r²SCAN+rVV10 gives a neutral Te atom on Si's site in H-terminated Si(001)-(2×1) under −3.0% biaxial strain (2.22 nm² cell) (remark: this method missed its lab check; includes a rearrangement of the surface) a ΔE(9→3) under a dimer row, negative when favorable of -0.38 eV.